WC run on BaNi₂Si (space group #59) finished: DOS near EF (about ±0.2 eV) = 0.479 states/eV per atom